Calculated properties

ωB97M-V/SMD//B3LYP-D4 predicts that the third transition state in the aqueous cleavage of the Si-Si bond of SiF3-Si(OH)3 (a cluster model of silicon) by HF (3 further explicit waters, etchant at 1 mol/L, associative path; at this point: H transfer) has an intrinsic atomic orbital (IAO) charge on the Si center of 2.06 e and a partial charge on the leaving silicon from intrinsic atomic orbital analysis of 1.13 e.
ωB97M-V/SMD//B3LYP-D4 predicts that intermediate 3 for Si-Ge bond breaking by aqueous F⁻ in the SiGe model cluster SiH2(GeH3)-GeH3 (2 further explicit waters, etchant at 1 mol/L, associative path; at this point: with the bond broken and a new group on the center) has an intrinsic atomic orbital (IAO) charge on the Si center of 0.93 e and a partial charge on the leaving germanium from intrinsic atomic orbital analysis of -0.41 e.
ωB97M-V/SMD//B3LYP-D4 gives the second transition state in the aqueous cleavage of the Si-Si bond of SiH-Si at a corner of a ten-atom cage cut from silicon and capped with H, as on a (111) face (a cluster model of silicon) by F⁻ with NH4⁺ (3 further explicit waters, etchant at 1 mol/L, its parts already together, direct path with no adduct; at this point: Si-O forms and H transfer) an intrinsic atomic orbital (IAO) charge on the Si center of 0.75 e, a partial charge on the leaving silicon from intrinsic atomic orbital analysis of -0.10 e and a Wiberg bond index of the forming Si–O bond of 0.34.
ωB97M-V/SMD//B3LYP-D4 gives the second reaction intermediate of Si-Ge bond breaking in the wet etching of SiGe by aqueous OH⁻ (cluster model SiH(GeH3)(SiH3)-GeH3) (3 further explicit waters, etchant at 1 mol/L, associative path; at this point: with the bond broken and a new group on the center) an intrinsic atomic orbital (IAO) charge on the Si center of 0.69 e, a partial charge on the leaving germanium from intrinsic atomic orbital analysis of -0.37 e and a Wiberg bond order of the new Si–O bond of 0.73.
ωB97M-V/SMD//B3LYP-D4 predicts that the fourth transition state in the aqueous cleavage of the Si-H bond of SiH(NH2)2-H (a cluster model of hydrogen-rich nitride or polysilazane) by F⁻ (3 further explicit waters, etchant at 1 mol/L, associative path; at this point: Si-N breaks and H transfer) has an intrinsic atomic orbital (IAO) charge on the Si center of 1.59 e and a partial charge on the leaving hydrogen from intrinsic atomic orbital analysis of -0.48 e.
ωB97M-V/SMD//B3LYP-D4 gives the third transition state in the aqueous cleavage of the Si-Si bond of Si(OH)2-Si on an edge of a ten-atom cage cut from silicon and capped with H, as on a (100) face (a cluster model of silicon) by HF2⁻ with NH4⁺ (3 further explicit waters, etchant at 1 mol/L, its parts already together, associative path; at this point: 3 H transfers) an intrinsic atomic orbital (IAO) charge on the Si center of 1.61 e and a partial charge on the leaving silicon from intrinsic atomic orbital analysis of -0.23 e.
ωB97M-V/SMD//B3LYP-D4 predicts that the fourth transition state in the aqueous cleavage of the Si-Si bond of SiF3-Si(SiH3)(GeH3)2 (a cluster model of SiGe) by OH⁻ (3 further explicit waters, etchant at 1 mol/L, associative path; at this point: H transfer) has an intrinsic atomic orbital (IAO) charge on the Si center of 2.05 e and a partial charge on the leaving silicon from intrinsic atomic orbital analysis of -0.30 e.
ωB97M-V/SMD//B3LYP-D4 predicts that the third transition state in the aqueous cleavage of the Si-Si bond of Si(SiH3)(OH)2-SiH3 (a cluster model of silicon) by F⁻ (4 further explicit waters, etchant at 1 mol/L, associative path; at this point: H transfer) has an intrinsic atomic orbital (IAO) charge on the Si center of 1.59 e and a partial charge on the leaving silicon from intrinsic atomic orbital analysis of -0.07 e.
ωB97M-V/SMD//B3LYP-D4 gives the fifth transition state in the aqueous cleavage of the Si-N bond of Si(NHSiH3)F2-NHSiH3 (a cluster model of silicon nitride) by HF with HCl (3 further explicit waters, etchant at 1 mol/L, its parts already together, associative path; at this point: Si-N breaks) an intrinsic atomic orbital (IAO) charge on the Si center of 2.00 e and a partial charge on the leaving nitrogen from intrinsic atomic orbital analysis of -1.04 e.
ωB97M-V/SMD//B3LYP-D4 predicts that the second intermediate in the aqueous cleavage of the Si-Sb bond of SiH2(OH)-SbH2 (a cluster model of antimony-doped silicon) by NH2O⁻ (3 further explicit waters, etchant at 1 mol/L, associative path; at this point: with the bond broken and a new group on the center) has an intrinsic atomic orbital (IAO) charge on the Si center of 1.37 e and a partial charge on the leaving antimony from intrinsic atomic orbital analysis of -0.59 e.
ωB97M-V/SMD//B3LYP-D4 predicts that the second intermediate in the aqueous cleavage of the Si-Si bond of SiH(SiH3)(OH)-SiH3 (a cluster model of silicon) by OH⁻ with N(CH3)4⁺ (3 further explicit waters, etchant at 1 mol/L, its parts already together, associative path; at this point: with the bond broken and a new group on the center) has an intrinsic atomic orbital (IAO) charge on the Si center of 1.21 e and a partial charge on the leaving silicon from intrinsic atomic orbital analysis of -0.27 e.
ωB97M-V/SMD//B3LYP-D4 gives the intermediate in the aqueous cleavage of the Si-Ge bond of SiH2-Ge on an edge of a ten-atom cage cut from silicon and capped with H, as on a (100) face, with Si elsewhere (a cluster model of SiGe) by water (3 further explicit waters, in pure water, direct path with no adduct; at this point: with the bond broken and a new group on the center) an intrinsic atomic orbital (IAO) charge on the Si center of 0.87 e, a partial charge on the leaving germanium from intrinsic atomic orbital analysis of -0.47 e and a Wiberg bond order of the new Si–O bond of 0.72.